Computed values

Formula; Space group; Method; Result
LaMg₈Ir₄; I4/mmm; r2SCAN; "interband ε2 at 0.5 eV 76; interband ε2 at 0.75 eV 51; interband ε2 at 1 eV 37; interband ε2 at 1.25 eV 22; interband ε2 at 1.5 eV 14; interband ε2 at 2 eV 12"
Sc₅Pd₄Sn; P4/mmm; r2SCAN; "interband ε2 at 0.5 eV 68; interband ε2 at 0.75 eV 34; interband ε2 at 1 eV 25; interband ε2 at 1.25 eV 20; interband ε2 at 1.5 eV 15; interband ε2 at 2 eV 9.6"
LuNi₅; P6/mmm; r2SCAN; "interband ε2 at 0.5 eV 83; interband ε2 at 0.75 eV 62; interband ε2 at 1 eV 40; interband ε2 at 1.25 eV 33; interband ε2 at 1.5 eV 26; interband ε2 at 2 eV 20"
Ca₂AgZn₇; P4̄m2; r2SCAN; "interband ε2 at 0.5 eV 83; interband ε2 at 0.75 eV 49; interband ε2 at 1 eV 25; interband ε2 at 1.25 eV 18; interband ε2 at 1.5 eV 20; interband ε2 at 2 eV 8.0"
Zr₅SnP₂; I4/mcm; r2SCAN; "interband ε2 at 3 eV 11; interband ε2 at 5 eV 11"
Sc₂MgSn₂; P4/mbm; r2SCAN; "interband ε2 at 3 eV 14; interband ε2 at 5 eV 9.3"
Mg6AgAu5; Cmmm; r2SCAN; "interband ε2 at 3 eV 2.7; interband ε2 at 5 eV 2.7"
La₂Pt₄Ge₃P; Pm; r2SCAN; "interband ε2 at 0.5 eV 59; interband ε2 at 0.75 eV 39; interband ε2 at 1 eV 22; interband ε2 at 1.25 eV 20; interband ε2 at 1.5 eV 18; interband ε2 at 2 eV 11"